RPBE on rescaled r2SCAN geometries predicts that a freestanding nanowire (growth direction [100], diameter 1.3 nm) of Al3Sc [Pm-3m, #221] (32 atoms per unit cell, composition Al24Sc8, T = 300 K, transport along the wire axis) (remark: not checked against measurements) has a G_ball of 5.93 G₀, a ballistic conductance normalised to cross-sectional area of 0.336 ×10¹⁵ S/m², an area-normalized ballistic conductance relative to bulk of 0.585 and a fraction of bulk conductivity at the same constant scattering time of 0.292.
RPBE on rescaled r2SCAN geometries predicts that a free-standing 0.45 nm diameter [001] nanowire of TiAl [P4/mmm] (indices of the four-atom cell, 4 atoms per repeat, as Al2Ti2, 300 K, current along the wire) (remark: not checked against measurements) has a G_ball of 1.53 G₀, a ballistic conductance normalised to cross-sectional area of 0.731 ×10¹⁵ S/m², an area-normalized ballistic conductance relative to bulk of 1.02, a fraction of bulk conductivity at the same constant scattering time of 1.08 and a majority-spin ballistic conductance fraction G_maj/(G_maj + G_min) of 67 %.
PBEsol on rescaled r2SCAN geometries gives a freestanding nanowire (growth direction [100], diameter 1 nm) of Ir [Fm-3m, #225] (21 atoms per unit cell, T = 300 K, transport along the wire axis) (remark: not checked against measurements) a G_ball of 8.62 G₀, a ballistic conductance normalised to cross-sectional area of 0.866 ×10¹⁵ S/m², an area-normalized ballistic conductance relative to bulk of 0.421 and a fraction of bulk conductivity at the same constant scattering time of 0.194.
RPBE on rescaled r2SCAN geometries predicts that a freestanding nanowire (growth direction [110], diameter 0.46 nm) of Al [Fm-3m, #225] (3 atoms per unit cell, T = 300 K, transport along the wire axis) (remark: not checked against measurements) has a G_ball of 5.00 G₀, a ballistic conductance normalised to cross-sectional area of 2.21 ×10¹⁵ S/m², an area-normalized ballistic conductance relative to bulk of 1.53 and a fraction of bulk conductivity at the same constant scattering time of 0.950.